Calculated properties

According to r2SCAN, Zr$_2$Pt$_2$GaBi (space group #122) has a formation energy from the elements of -1.00 eV/atom.